Calculated properties

Within r2SCAN, Cu6S5 (space group R-3, #148) is found to have a calculated band gap Eg of 0.00 eV.

Measurements on BaS (Fm-3m) find a density of 4.36 g/cm³ and a cohesive energy of 918 kJ/mol (heats of formation). Within r2SCAN+rVV10, rock salt BaS (space group Fm-3m, #225) is found to have a density of 4.31 g/cm^3, an energy above the convex hull of competing phases of -327 meV/atom and an E_coh per atom of 5.10 eV/atom.

RhIrBiSb (space group P3m1, #156) was studied in PBEsol, where its net magnetic moment μ equals 0.00 μB per atom.

LiLuTl2 (space group P4/mmm) was studied in r2SCAN, where its E_form equals -0.30 eV/atom.